First-principles data

SiHI2 adsorbed on Si/Ti-terminated Ti5Si3(0001) by rev-vdW-DF2 (remark: the program warned about an electronic state; some starts fell apart, so it may be short-lived) -> minimum bond length from adsorbed-species iodine to surface titanium 2.97 angstrom, minimum bond length from adsorbed-species silicon to surface titanium 2.48 angstrom, minimum bond length from adsorbed-species hydrogen to surface titanium 2.10 angstrom, I–Si bond length in the adsorbate 2.57 angstrom, Si–H bond length in the adsorbate 1.57 angstrom